## SrCaSi2P4 [I-4]
r2SCAN results
absolute value of eQV_zz/h at the calcium nucleus: 3.43 MHz
position of the highest-frequency peak in the calcium NQR spectrum: 0.735 MHz
electric field gradient (EFG) V_zz at phosphorus nuclei: 5.59 ×10²¹ V/m²
EFG asymmetry parameter η at the P site: 0.66

## Mg3Ca2Sr [P4/mmm]
r2SCAN results
ΔE_f: -0.07 eV per atom

## Ag2NaRbBr4 [I222]
r2SCAN+rVV10 results
energy separation ΔE to the next valence band: 1.35 eV

## CeRb2Sb2O6 [C2/m], 121Sb Mössbauer spectrum
r2SCAN+rVV10 results
δ(Sb) relative to InSb: -0.34 mm/s
antimony nuclear quadrupole coupling e²Qq: 14.22 mm/s
electric field gradient (EFG) V_zz at antimony nuclei: -32.4 ×10²¹ V/m²
EFG asymmetry parameter η at the Sb site: 0.01